Simulation summary

r²SCAN gives germanium incorporated on the yttrium sublattice neighboring fluorine incorporated on the oxygen sublattice in cubic O$_{3}$Y$_{2}$ (0 charge state, on the 6-fold coordinated Y site (Y–O = 2.28 Å)) (remark: such values missed their lab check) an O 1s BE(defective) − BE(pristine), initial state only, 2-atom mean for the lower-valued of 2 kinds of site at 2.7 Å from the defect centre of -0.53 eV, an average initial-state O 1s core-level shift (CLS, binding-energy scale) from pristine bulk for 2 atoms in the shell 2.7 Å from the defect center, higher in value of the shell's 2 environments of 0.41 eV, an initial-state O 1s core-level binding-energy shift relative to the perfect crystal (single atom 3.4 Å from the defect center, lower value of the 2 inequivalent sites at that distance) of 0.10 eV, an initial-state ΔE$_{B}$(O 1s) w.r.t. perfect crystal (one atom at r = 3.4 Å from defect center, higher-valued of 2 site types at this r) of 0.62 eV, an O 1s initial-state CLS (binding-energy scale, perfect-crystal reference) of one atom at a distance of 3.5 Å from the defect centre of -0.05 eV and an initial-state O 1s core-level binding-energy shift relative to the perfect crystal (single atom 3.7 Å from the defect center, lower value of the 2 inequivalent sites at that distance) of -0.09 eV. GGA-PBEsol predicts that the band of the Al-O stretch of O bonded to two Al and Hf (mixed with the Al-O stretch of O bonded to three Al and Hf; one mode per cell) at the reacting site before the step HfCl3* → HfCl2* + Cl* (earlier: HfCl4 dissociates at its bond to Cl) on pristine (0001) facet of alpha-Al$_{2}$O$_{3}$ (lateral cell size 1.4 nm²) (remark: other bonds also changed, which the equation doesn't show) has a mean length of the bonds involved in the stretch of 1.787 Å. r2SCAN+rVV10 predicts that the ligand transfer F* + Ga(CH3)3 → CH3* + GaF(CH3)2, which hands CH3 to a top Zr atom (originally bonded to 5 F and 3 O) on surface-fluorinated monoclinic ZrO$_{2}$($\bar{1}$11) (F coverage: 18.0 atoms/nm²) (lateral cell area of 1.33 nm²) (remark: not checked against measurements; the starting site has a lower form; the surface is metastable, as it has a lower form) has an energy of the most strongly bound state found relative to the separated reactants of -1.04 eV and an E(separated products) − E(most strongly bound state found) of 2.01 eV. TASK on r2SCAN+rVV10 geometries gives 2H-MoSe$_{2}$ (space group P63/mmc) doped with 2.0×10²¹ cm⁻³ chlorine occupying 6.25% of the selenium sites (bulk layered, fixed cell of the undoped crystal (r2SCAN+rVV10), periodic neutral dopants, 3m site, SOC excluded) (remark: not checked against measurements; another form is close in energy, and other methods may prefer it; its carriers are neither clearly free nor bound; the conduction band edge is ill-defined) a shift ΔE of the lowest CBM-derived majority-spin level upon doping of -0.619 eV, a majority-spin spectral weight of the lowest CBM sublevel of 13 %, an energy shift upon doping of the second-lowest majority-spin level of the split conduction band minimum of -0.163 eV, a w$_{2}$ of the split conduction band minimum (majority spin) of 53 %, a ΔE on doping of the third-lowest level into which the CB edge splits, majority spin of 0.066 eV and a percentage spectral weight of the third-lowest split CBM level, majority-spin channel of 13 %. LAK on r2SCAN geometries gives an In atom (bonded to 6 O; 2.61 Å from the defect) at interstitial H (charge -1; as a hydroxyl; nearest metals Zn at 2.4 Å, In at 2.6 Å, In at 2.7 Å, Zn at 2.8 Å and In at 2.9 Å) in a-In-Zn-O (cation ratio In:Zn = 2:1) (remark: such values missed their lab check, which had only other elements; a learned potential made the glass; it may ionize in a larger cell; metals trap two of the electrons, and in HSE06 such forms are almost never as stable as charge +1; includes a lasting rearrangement of the glass) a quadrupole coupling constant C_Q of ¹¹⁵In of -154 MHz. r2SCAN+rVV10//rev-vdW-DF2 gives adsorbed CH$_{3}$NCCH on θ-CuAl$_{2}$(101) with mixed Al/Cu termination (remark: the same calculation in rev-vdW-DF2 missed its lab check) a formation energy relative to CH$_{4}$(g), NH$_{3}$(g) and H$_{2}$(g) of 4.06 eV. harmonic transition-state theory on r2SCAN+rVV10//rev-vdW-DF2 gives bond scission in Si$_{3}$H$_{8}$* to give SiH$_{3}$SiH$_{2}$* and SiH$_{3}$* on Si-terminated Mo$_{3}$Si(110) with a pre-existing I adlayer of 5.9 atoms per nm² (simulation cell of 1.35 nm² in the surface plane) (remark: the same calculation in rev-vdW-DF2 missed its lab check on clean surfaces' barriers; an adsorbed state may be short-lived; the layer rearranges into a higher form than its reference, and a lower one may exist; no saddle, and the path may rise further) a log10 of the reverse rate constant in s⁻¹ at 300 °C, per site at unit coverages of 1.4. HSE predicts that Na on Sb's site in stibnite Sb2S3 (space group Pnma) (on the 4c site with 6 S neighbours at a mean 2.84 Å, with the pure elements as reservoirs) (remark: a lower state may be missing; not checked against measurements) has a formation energy ΔE$_{f}$ with the Fermi level at the center of the bandgap of -1.48 eV, a lowest-formation-energy charge state at midgap of -2 e, an energy of formation for net charge 0 with the electron chemical potential at the VBM of -0.83 eV and an energy of formation for net charge -2 with the electron chemical potential at the VBM of 0.35 eV. LAK on r2SCAN geometries gives a Zn atom (bonded to 4 O at 1.94 to 2.03 Å) in a-In-Zn-O (cation ratio In:Zn = 1:5) (melt-quench model no. 5, without defects) (remark: such values missed their lab check; a learned potential made the glass) a zinc-67 quadrupolar coupling C_Q of 10.6 MHz. DD-RSH-CAM predicts that a chromium interstitial in C-type Dy$_{2}$O$_{3}$ has a nearest-neighbour Cr–O distance, charge state +4 of 1.75 Å, a nearest-neighbour Cr–O distance, charge state +3 of 2.02 Å, a nearest-neighbour Cr–O distance, charge state +2 of 2.08 Å, a nearest-neighbour Cr–O distance, charge state +1 of 2.31 Å and a nearest-neighbour Cr–O distance, charge state 0 of 1.99 Å. LAK on r2SCAN geometries predicts that a metal with a share of the trapped electrons at an O vacancy holding one H (charge -1; with two electrons trapped on metals) in amorphous In-Ga oxide (In:Ga = 1:2) (remark: such values missed their lab check; a learned potential made the glass; some sites aren't minima in HSE06; some sites include a lasting rearrangement of the glass; most sites are probably less stable than at charge +1) has a site-averaged magnitude of the ⁷¹Ga NMR quadrupolar coupling C_Q (17 such Ga sites) of 24.5 MHz, a smallest magnitude of the ⁷¹Ga quadrupole coupling constant C_Q over 17 sites where the metal is Ga of 13.7 MHz, a ⁷¹Ga QCC magnitude (C_Q), max. of 17 sites where the metal is Ga of 44.9 MHz and a SD (1σ) of absolute ⁷¹Ga C_Q values (17 Ga sites) of 9.7 MHz. r2SCAN-D4//ωB97X-D3(BJ) gives the gas-phase insertion ScCp2Cl + SiH2 → Sc(SiH2Cl)Cp2 (remark: the same calculation in ωB97M-V missed its lab check on transition metals' reaction enthalpies; the bond is only partly broken in the product) a Δ$_{r}$H(298 K) of -185.4 kJ/mol. rev-vdW-DF2//r2SCAN+rVV10 predicts that the ligand transfer Cl* + Al(CH3)3 → CH3* + AlCl(CH3)2, which hands CH3 to a top Zn atom (originally bonded to 4 Cl) on (100)-oriented δ-ZnCl$_{2}$ surface (lateral cell area of 1.82 nm²) (remark: r2SCAN+rVV10 missed its lab check on barriers) has a reverse reaction barrier with the products still adsorbed of 0.06 eV. RPBE-D3//r2SCAN+rVV10 gives HBr on an AlN(10$\bar{1}$0) slab terminated by one OH per top Al atom and one H per top N atom (1.08 intact molecules per nm²) (remark: not checked against measurements; the surface is metastable, as it has a lower form; at best metastable, as a reacted form is lower in r2SCAN+rVV10) an E$_{ads}$ (negative for stable adsorption) of -0.24 eV. HSE06 + one-dimensional multiphonon theory gives a carbon self-interstitial neighboring magnesium incorporated on the silicon sublattice in 4H-CSi (quasi-cubic (k) Si site, total magnetic moment 1 μB for q = +1 and 0 μB for q = 0, metastable configuration for q = +1) (remark: near or past the s-wave limit, so it only shows fast capture; such values missed their lab check badly, and real capture can be far faster) a hole trapping cross-section at 300 K, direct multiphonon mechanism, trap charge 0 before capture of 4.4e-14 cm², a hole trapping cross-section at 150 K, direct multiphonon mechanism, trap charge 0 before capture of 6.6e-14 cm², a hole trapping cross-section at 450 K, direct multiphonon mechanism, trap charge 0 before capture of 3.4e-14 cm², a direct multiphonon hole capture coefficient at 300 K for the defect in charge state 0 of 4.1e-07 cm³/s and a thermal activation energy of σ$_{p}$ near 300 K, hole capture by the defect in charge state 0 of -0.02 eV. r2SCAN molecular dynamics gives the recoil ejection of In from the surface of bare bixbyite In2O3(111) (kicked atom In (5 In-O bonds to the surface, height 0.87 Å below the highest atom), launched at 25° to the outward surface normal, azimuth random among open directions, cell area 1.78 nm², 0 K) (remark: not checked against measurements) an outward kinetic energy of escaped indium (estimated, 18.75 eV recoil) of 1.99 eV.